First-principles data

Cu₃TaSe₂S₂ (space group Cmm2), biaxial ε_∥ = +1%, (001) plane by MS2 -> calculated band gap 1.76 eV
Sb₂Se (space group P4/nmm) by PBEsol+D3(BJ) -> calculated band gap 0.00 eV